YMoN3 (#40), (1 0 0) surface plane, 7.4 Å thick film
functional: HSE06
surface energy: 1.23 J/m^2

Ba2HfO4 (I4/mmm), (001) surface, 20.0 Å film
functional: r2SCAN
surface energy: 0.59 J/m^2

Tl3ClBr2 (#71), (0 1 0) surface plane, 13.0 Å thick film
functional: PET-OMAD-S (machine-learned potential)
surface energy: 0.07 J/m^2

Ga3BN3P (#156), (11-20) surface plane, 7.9 Å thick film
functional: PBEsol
surface energy: 1.50 J/m^2

Sc3AsTe (#11), (1 0 0) surface plane, 6.4 Å thick film
functional: r2SCAN
surface energy: 0.99 J/m^2

Mg2CuAl (P4mm), (110) surface, 4.2 Å film
functional: EAM (force field)
surface energy: 0.79 J/m^2

BiSb3Te6 (#44), (1 0 0) surface plane, 8.7 Å thick film
functional: PBEsol
remark: doubtful: the cells may differ in a second way, such as a distortion that only some of them made, so their differences needn't come from the stated change
surface energy: 0.23 J/m^2

Sc3Zn2In (#123), (1 1 0) surface plane, 11.7 Å thick film
functional: PBEsol
surface energy: 1.36 J/m^2

indium sesquitelluride (#167), (10-11) surface plane, 9.2 Å thick film
functional: vdW-DF
remark: doubtful: it includes the strain energy of another functional's geometry
surface energy: -0.08 J/m^2

BaRhTeO6 (#149), (11-20) surface plane, 5.2 Å thick film
functional: PBEsol
surface energy: 1.00 J/m^2

Zr2Ta2MoC5 (#44), (0 1 0) surface plane, 4.5 Å thick film
functional: r2SCAN+rVV10
surface energy: 1.91 J/m^2

Co2AgAl4 (#166), (11-20) surface plane, 4.2 Å thick film
functional: PBEsol+SOC
surface energy: 1.68 J/m^2

Cd4HgSeTe4 (#8), (0 1 0) surface plane, 9.1 Å thick film
functional: PBEsol
surface energy: 0.23 J/m^2

RbKCaH4 (#107), (1 0 0) surface plane, 4.4 Å thick film
functional: PBEsol
surface energy: 0.27 J/m^2

SrAu2Ge2 (#129), (1 1 0) surface plane, 6.7 Å thick film
functional: HSE12s
remark: doubtful: it includes the strain energy of another functional's geometry
surface energy: 0.84 J/m^2

SrLaCo (#63), (0 0 1) surface plane, 9.8 Å thick film
functional: r2SCAN
surface energy: 0.52 J/m^2